First-principles data

CuBC4N4 (P-43m), Ru substituting for Cu, 1 in 4
functional: rMS-RPBEl
remark: doubtful: it includes the strain energy of another functional's geometry
substitution energy: 2.5 eV

Ga4SiO8(001) (C2/m, no. 12), slab thickness = 15.1 Å
functional: PBEsol+D3(BJ)
remark: doubtful: it includes the strain energy of another functional's geometry
surface energy: 1.9 J/m²

Ni5Ge(100) (C2/m, no. 12), slab thickness = 7.4 Å
functional: r2SCAN
density of states within about 0.2 eV of the Fermi level: 0.885 states/eV per atom
spin polarisation near the Fermi level: -54.18 %
largest spin moment on one atom: 0.651 μB

La2Ir2Ni(100) (Immm, no. 71), slab thickness = 6.4 Å
functional: r2SCAN+rVV10
work function: 3.0 eV

MnFe3Se4 (P-42m, no. 111), P incorporated on the Se sublattice, site fraction 1/16
functional: PET-OMat-S (machine-learned potential)
remark: doubtful
substitution energy: 0.1 eV

Sc4Pt2PdAg (R-3m, no. 166), Zr incorporated on the Sc sublattice (8-fold site), site fraction 1/16
functional: r2SCAN
density of states within about 0.4 eV of the Fermi level: 0.665 states/eV per atom

K2SiAs2 (Ibam, no. 72), neutral H at an interstitial site, 30-site supercell, all Δμ = 0 relative to the elemental phases
functional: PET-MAD-S 1.6 (machine-learned potential)
formation energy: 0.9 eV

Sr2Au2Sb (Immm), (010) surface, 9.9 Å film
functional: BLYP
work function: 2.9 eV